DFT results

compound, space group, system, method, remark, result
CoPt2Ni, Pmmm, "(110) surface, 8.6 Å film", DFT (PBE), -, vacuum work function 5.27 eV
In4Se2TeS, -, sheet, DFT (r2SCAN), doubtful: it includes the strain energy of another functional's geometry, ΔE_mix vs. isostructural 2D In2SeS and 2D In2SeTe -2.961 meV per atom
Rh, Fm-3m, "(110) surface, 4.0 Å film", DFT (PBEsol), -, surface energy 2.81 J/m^2
Sn2GeSi, R3m, -, DFT (LDA), -, a 4.211 angstrom; unit-cell parameter c 21.14 angstrom
SnSi3Ge4, P3m1, "neutral Si vacancy (site 3 of 3), periodic cell with 32 atoms", r2SCAN+rVV10, -, density of states within about 0.4 eV of the Fermi energy 0.159 states/eV per atom
FeNiB, Fmmm, "(110) slab, 5.3 Å thick film", DFT (PBEsol), -, mean nearest-neighbor separation 2.037 angstrom; distance between the top and bottom atomic planes of the slab 4.631 angstrom; shortest nearest-neighbor distance 1.965 angstrom
ScAlN2, C2/m, "neutral Sc vacancy, +1% biaxial strain in the (11-20) plane (cubic {110}), 36-atom supercell, referenced to the pure elements", DFT (PBE), -, E_f 8.22 eV
MoN, P6_3/mmc, "neutral N vacancy, N-rich limit, 32-atom supercell", RPBE, doubtful: it includes the strain energy of another functional's geometry, E_f 1.16 eV
Ag2CdSn, P2_1/m, "(010) slab, 9.6 Å thick film", DFT (PBE), -, surface energy 0.44 J/m^2
Cs2TlInF6, Fm-3m, -, PBEsol+D3(BJ), doubtful: the cell and its end members may not have kept one structure, mixing enthalpy with respect to Fm-3m CsTlF3 and Fm-3m CsInF3 -153.9 meV per atom
Sn2S3Se, Imm2, -, LAK, doubtful: it includes the strain energy of another functional's geometry, E_form -0.46 eV/atom
TaRhTe4, -, sheet, r2SCAN+rVV10, -, calculated band gap Eg 0.00 eV